Computed values

We ran HSE06 ΔSCF on r2SCAN geometries on the (Se_S + H_i) complex in 2H-molybdenum disulfide (space group No. 194) (2H polytype, at the measured lattice, charge -1, atom: Se with 3 Mo at 2.52 to 2.53 Å and 7 S at 3.18 to 3.24 Å, part of the defect) (remark: such values missed their lab check, which had only other elements) and found that its Se 3d BE shift referenced to the selenium-on-sulfur defect with charge 0 is -0.12 eV.
When O vacancy decorated with 2 H atoms near the amorphous ZrO2/amorphous Al2O3 interface (distance from interface 1 into the amorphous Al2O3: 0.1 Å) is calculated with HISS (remark: one site in one model; shallow levels aren't counted; the passivant doesn't stay bonded at the defect; the defect moves or rebonds away from this site; a nearby site is lower; a lower state of another sort isn't counted; its depth differs with its charge), the most stable defect charge state with the Fermi energy at the amorphous ZrO2 valence-band edge is 4 e and the stable charge state with the Fermi level at the conduction band minimum of a-ZrO2 is 0.00 e.
When the Si(OH)3-OSi(NH2)3 + HF2⁻ reaction in water (Si–O cleavage, silicon oxynitride cluster model) (microsolvated by 3 extra waters, 1 mol/L etchant, associative route) is calculated with B3LYP-D4/C-PCM (remark: this method missed its lab check), the increase in Gibbs energy at 25 °C across the pair of points setting the barrier in ωB97M-V is 58.9 kJ mol⁻¹.
When a vanadium-for-Si substitution in 4H-silicon carbide (4H polytype, charge 0, spin 1/2, on the quasi-cubic site of Si, about Cs symmetry, nucleus: Si with 4 C at 1.88 to 1.90 Å, 3.13 Å from the atom with the most spin) is calculated with DD-PBE0 on HSE06 geometries (remark: the isotropic part lacks core polarization), the ²⁹Si isotropic hf coupling (A_xx + A_yy + A_zz)/3 is -0.99 MHz and the anisotropic HF interaction constant b for ²⁹Si (defined by A∥ = a + 2b) is -0.38 MHz.